Mo8Cr2Ta (C2/m, #12), using the TaW2Mo8 cell parameters
functional: r2SCAN meta-GGA
electronic density of states near the Fermi level (within about 0.4 eV): 0.614 states/eV per atom